{"compound": "α-cristobalite SiO2(101) with 4.9 single silanols per nm²", "system": "band of the torsion of OH bonded to Si (one mode per cell) at the reacting site after the step O-HfCl(OH)2* + H2O → O-Hf(OH)3* + HCl (earlier: HfCl4 binds at O-H and loses Cl as HCl, then H2O replaces the grafted group's Cl with OH, releasing HCl (twice)), 1.6 nm² cell", "method": "rev-vdW-DF2", "remark": "not checked against measurements; the product may have lower forms", "per-cell infrared absorption intensity for light polarized normal to the surface [km/mol]": 26}